Computed values

Task: estimate the ωB97M-V/SMD//B3LYP-D4 result for the GeH2(GeH3)-GeH3/H2O etch reaction (germanium cluster model, Ge-Ge bond breaking, HF-assisted, aqueous) (3 further explicit waters, etchant at 1 mol/L, direct path with no adduct) (remark: this method missed its lab check; the change with temperature is unreliable; ωB97M-V's barriers for Ge and SiGe are far above those from measured etch rates).
Answer: ΔG‡ at 80 °C (maximum rise in G from the reactants or any prior minimum) 174.5 kJ mol⁻¹ and per-bond log10 TST rate (rate in s⁻¹) for 1 M etchant at T = 80 °C -12.9

Q: What does ωB97M-V/SMD//B3LYP-D4 give for the aqueous reaction of water with the GeO2 model cluster GeCl(OH)2-OGeH3 that breaks the Ge–O bond (3 further explicit waters, in pure water, associative path) (remark: this method missed its lab check; the change with temperature is unreliable)?
A: The ΔG‡ at 80 °C (maximum rise in G from the reactants or any prior minimum) is 37.4 kJ mol⁻¹, the base-10 logarithm of the per-bond Eyring rate (s⁻¹) in neat water at 80 °C is 7.3, the ΔG‡ at 160 °C (maximum rise in G from the reactants or any prior minimum) is 50.9 kJ mol⁻¹ and the base-10 logarithm of the per-bond Eyring rate (s⁻¹) in neat water at 160 °C is 6.8.

Q: What does ωB97M-V/SMD//B3LYP-D4 give for InCl2(H2O)–PH2 + H3O⁺(aq) (In–P acid hydrolysis, InP cluster model) (3 further explicit waters, etchant at 1 mol/L, hydrolysis) (remark: this method missed its lab check; the change with temperature is unreliable; the metal has fewer neighbors than in many solids, so may react far more easily than its film; the metal may hold too few waters; ωB97M-V's barriers on metals are below measured ones)?
A: The ΔG‡ at 80 °C (maximum rise in G from the reactants or any prior minimum) is 90.8 kJ mol⁻¹, the per-bond log10 TST rate (rate in s⁻¹) for 1 M etchant at T = 80 °C is -0.6, the ΔG‡ at 160 °C (maximum rise in G from the reactants or any prior minimum) is 108.1 kJ mol⁻¹ and the per-bond log10 TST rate (rate in s⁻¹) for 1 M etchant at T = 160 °C is -0.1.

Q: What does ωB97M-V/SMD//B3LYP-D4 give for the aqueous cleavage of the Si-N bond of Si(OH)3-N(SiH3)2 (a cluster model of silicon nitride) by water (helped by F⁻) (3 further explicit waters, etchant at 1 mol/L, direct path with no adduct) (remark: this method missed its lab check; the change with temperature is unreliable; ωB97M-V's Si-N barriers are far below those from measured etch rates)?
A: The ΔG‡ at 80 °C (maximum rise in G from the reactants or any prior minimum) is 108.2 kJ mol⁻¹ and the per-bond log10 TST rate (rate in s⁻¹) for 1 M etchant at T = 80 °C is -3.1.

Q: What does ωB97M-V/SMD//B3LYP-D4 give for the aqueous oxidation of the Ge-Ge bond of GeH2(GeH3)-GeH3 (a cluster model of germanium) by HOCl (3 further explicit waters, etchant at 1 mol/L, one-step oxidation) (remark: this method missed its lab check; the change with temperature is unreliable; B3LYP-D4 and ωB97M-V disagree, so the saddle may be misplaced; ωB97M-V's barriers for Ge and SiGe are far above those from measured etch rates)?
A: The ΔG‡ at 80 °C (maximum rise in G from the reactants or any prior minimum) is 154.6 kJ mol⁻¹ and the per-bond log10 TST rate (rate in s⁻¹) for 1 M etchant at T = 80 °C is -10.0.

Q: What does ωB97M-V/SMD//B3LYP-D4 give for In–O bond cleavage in In(OH)2(H2O)-OIn(OH)2(H2O) (In2O3 cluster model) by acetic acid in aqueous solution (3 further explicit waters, etchant at 1 mol/L, a path on which the metal first binds the new group) (remark: this method missed its lab check; the change with temperature is unreliable; the metal has fewer neighbors than in many solids, so may react far more easily than its film; the metal may hold too few waters; ωB97M-V's barriers on metals are below measured ones; forms with a further bridge, which can be much lower, were left out)?
A: The effective activation Gibbs energy at 80 °C (maximum rise above the lowest preceding minimum, reactants and off-path minima included) is 42.0 kJ mol⁻¹ and the per-bond log10 TST rate (rate in s⁻¹) for 1 M etchant at T = 80 °C is 6.6.

Task: estimate the ωB97M-V/SMD//B3LYP-D4 result for the attack of HF(aq) that breaks the Si–N bond of Si(NH2)2F-NHSiH3 (a cluster representing silicon nitride) (2 further explicit waters, etchant at 1 mol/L, associative path) (remark: this method missed its lab check; the change with temperature is unreliable; probably overstates the barrier, as another protonated group would leave first; ωB97M-V's Si-N barriers are far below those from measured etch rates).
Answer: ΔG‡ at 80 °C (maximum rise in G from the reactants or any prior minimum) 61.6 kJ mol⁻¹ and per-bond log10 TST rate (rate in s⁻¹) for 1 M etchant at T = 80 °C 3.8

Task: estimate the ωB97M-V/SMD//B3LYP-D4 result for the oxidation of the Si–Si bond in the silicon cluster model Si(SiH3)2(OH)–SiH3 by aqueous peracetic acid (3 further explicit waters, etchant at 1 mol/L, multistep oxidation) (remark: this method missed its lab check; the change with temperature is unreliable).
Answer: ΔG‡ at 80 °C (maximum rise in G from the reactants or any prior minimum) 98.7 kJ mol⁻¹ and per-bond log10 TST rate (rate in s⁻¹) for 1 M etchant at T = 80 °C -1.7

Q: What does ωB97M-V/SMD//B3LYP-D4 give for the aqueous cleavage of the Si-O bond of Si(OH)-O at a corner of the cube Si8O12, whose other corners bear H (a cluster model of SiO2) by water (3 further explicit waters, in pure water, associative path) (remark: this method missed its lab check; the change with temperature is unreliable)?
A: The ΔG‡ at 80 °C (maximum rise in G from the reactants or any prior minimum) is 108.4 kJ mol⁻¹, the base-10 logarithm of the per-bond Eyring rate (s⁻¹) in neat water at 80 °C is -3.2, the ΔG‡ at 160 °C (maximum rise in G from the reactants or any prior minimum) is 123.8 kJ mol⁻¹ and the base-10 logarithm of the per-bond Eyring rate (s⁻¹) in neat water at 160 °C is -2.0.

Task: estimate the ωB97M-V/SMD//B3LYP-D4 result for the aqueous reaction of water with the SiCN model cluster Si(NH2)3-N(CH3)2 that breaks the Si–N bond (3 further explicit waters, in pure water, associative path) (remark: this method missed its lab check; the change with temperature is unreliable; ωB97M-V's Si-N barriers are far below those from measured etch rates).
Answer: ΔG‡ at 80 °C (maximum rise in G from the reactants or any prior minimum) 61.4 kJ mol⁻¹, base-10 logarithm of the per-bond Eyring rate (s⁻¹) in neat water at 80 °C 3.8, ΔG‡ at 160 °C (maximum rise in G from the reactants or any prior minimum) 74.2 kJ mol⁻¹ and base-10 logarithm of the per-bond Eyring rate (s⁻¹) in neat water at 160 °C 4.0

Q: What does ωB97M-V/SMD//B3LYP-D4 give for the reaction in which H2O2 in water oxidizes the germanium–silicon bond of the SiGe model cluster GeH(SiH3)(OH)-SiH3 (3 further explicit waters, etchant at 1 mol/L, multistep oxidation) (remark: this method missed its lab check; the change with temperature is unreliable; ωB97M-V's barriers for Ge and SiGe are far above those from measured etch rates)?
A: The ΔG‡ at 80 °C (maximum rise in G from the reactants or any prior minimum) is 97.6 kJ mol⁻¹ and the per-bond log10 TST rate (rate in s⁻¹) for 1 M etchant at T = 80 °C is -1.6.

Task: estimate the ωB97M-V/SMD//B3LYP-D4 result for the aqueous cleavage of the Al-N bond of Al(OH)2(H2O)-NHAl(OH)2(H2O) (a cluster model of AlN) by H2O2 (keeping its O-O bond) (3 further explicit waters, etchant at 1 mol/L, a path on which the metal first binds the new group) (remark: this method missed its lab check; the change with temperature is unreliable; the metal has fewer neighbors than in many solids, so may react far more easily than its film; the metal may hold too few waters; ωB97M-V's barriers on metals are below measured ones; forms with a further bridge, which can be much lower, were left out).
Answer: ΔG‡ at 80 °C (maximum rise in G from the reactants or any prior minimum) 66.7 kJ mol⁻¹ and per-bond log10 TST rate (rate in s⁻¹) for 1 M etchant at T = 80 °C 3.0

Task: estimate the ωB97M-V/SMD//B3LYP-D4 result for the aqueous reaction Si(OH)2NH(SiH2NH) (ring cluster model of silicon nitride) + H3O⁺ with acid hydrolysis of the Si–N bond at Si(OH)2-NH (3 further explicit waters, etchant at 1 mol/L, associative path) (remark: this method missed its lab check; the change with temperature is unreliable; ωB97M-V's Si-N barriers are far below those from measured etch rates).
Answer: ΔG‡ at 80 °C (maximum rise in G from the reactants or any prior minimum) 15.1 kJ mol⁻¹, per-bond log10 TST rate (rate in s⁻¹) for 1 M etchant at T = 80 °C 10.6, ΔG‡ at 160 °C (maximum rise in G from the reactants or any prior minimum) 28.7 kJ mol⁻¹ and per-bond log10 TST rate (rate in s⁻¹) for 1 M etchant at T = 160 °C 9.5

Q: What does ωB97M-V/SMD//B3LYP-D4 give for the aqueous oxidation of the Si-Si bond of SiH2(OH)-SiH2CH3 (a cluster model of carbon-doped silicon) by HO2⁻ (3 further explicit waters, etchant at 1 mol/L, multistep oxidation) (remark: this method missed its lab check; the change with temperature is unreliable)?
A: The ΔG‡ at 80 °C (maximum rise in G from the reactants or any prior minimum) is 38.1 kJ mol⁻¹ and the per-bond log10 TST rate (rate in s⁻¹) for 1 M etchant at T = 80 °C is 7.2.

Q: What does ωB97M-V/SMD//B3LYP-D4 give for the aqueous cleavage of the Si-Si bond of Si(OH)-Si under the dimer of a nine-atom cage cut from Si(100) and capped with H (a cluster model of silicon) by OH⁻ (3 further explicit waters, etchant at 1 mol/L, associative path) (remark: this method missed its lab check; the change with temperature is unreliable)?
A: The ΔG‡ at 80 °C (maximum rise in G from the reactants or any prior minimum) is 53.5 kJ mol⁻¹ and the per-bond log10 TST rate (rate in s⁻¹) for 1 M etchant at T = 80 °C is 5.0.

Q: What does ωB97M-V/SMD//B3LYP-D4 give for Si–Si backbond rupture by F⁻ in an aqueous medium at a Si(100) site modeled as SiH(OH)-Si on an edge of a Si10 cage with H termination (3 further explicit waters, etchant at 1 mol/L, associative path) (remark: this method missed its lab check; the change with temperature is unreliable)?
A: The ΔG‡ at 80 °C (maximum rise in G from the reactants or any prior minimum) is 56.2 kJ mol⁻¹ and the per-bond log10 TST rate (rate in s⁻¹) for 1 M etchant at T = 80 °C is 4.6.